DFT results

Crystal & Symmetry & Method & Calculated bandgap energy [eV] \\
\hline
CsI$_{6}$Sn$_{2}$ & Fd$\bar{3}$m & HSE06 & 0.00 \\
AgRbSc$_{2}$Se$_{4}$ & Cmcm & r2SCAN+rVV10 & 1.16 \\
Ba$_{2}$BrO$_{3}$Tl & P4/nmm & G0W0 with spin-orbit coupling & 1.13 \\
Rb2PaTaSe6 & P21/c & r2SCAN+rVV10 & 1.42 \\
SSe$_{5}$Y$_{4}$ & Pmc2$_{1}$ & HSE06 & 1.20 \\
NaNiF4 & P21/c & HSE06 & 3.12 \\
MnCl3 & R-3m & r2SCAN+rVV10 & 0.00 \\
AuNaSe & Fddd & r2SCAN+rVV10 & 2.05 \\
As$_{2}$KPdRb & Cmcm & HSEsol & 1.51 \\
CsI$_{3}$V & P6$_{3}$/mmc & PBE & 1.27 \\
F$_{2}$P$_{4}$Sn & Pm & optB86b-vdW & 0.58 \\
AlAs$_{3}$Ru$_{6}$Sr & P$\bar{6}$m2 & PBE & 0.00 \\